Formula; Case; Method; Remark; Result
OH-terminated α-cristobalite SiO₂(101) with 4.9 single Si-OH groups per nm²; "band of the O-H stretch of weakly hydrogen-bonded OH bonded to Si (the higher in wavenumber of 2 such; 3 modes per cell) at the reacting site before the step O-H* + SiPh(OMe)3 → O-SiPh(OMe)2* + MeOH, 1.6 nm² surface cell"; r2SCAN+rVV10; not checked against measurements; IR intensity per cell with the field normal to the surface 13 km/mol
Si(100)-2×1 saturated with one OH and one H per dimer (OH groups aligned on one side of the row); "band of the Si-O stretch of O bonded to Mo and Si (mixed with the symmetric Mo-O stretch of O bonded to Mo and Si; the higher in wavenumber of 2 such; one mode per cell) at the reacting site after the step O-H* + O-MoO2Cl* → (O)2MoO2* + HCl (earlier: MoO2Cl2 binds at O-H and loses Cl as HCl), 1.2 nm² surface cell"; PBEsol; "not checked against measurements; the product may have lower forms; rough, from few k-points"; integrated IR absorption intensity per cell, summed over both in-plane polarisations 730 km/mol
β-phase Si₃N₄ (0001) surface with areal densities of 6.0 NH₂/nm² and 6.0 NH/nm²; band of the less bonded N-H stretch of hydrogen-bonded NH2 bonded to Hf and Si (one mode per cell) at the reacting site after the step N-H* + HfI4 → N-HfI3* + HI, 1.5 nm² surface cell; rev-vdW-DF2; "not checked against measurements; the product may have lower forms"; IR intensity per cell with the field normal to the surface 9.1 km/mol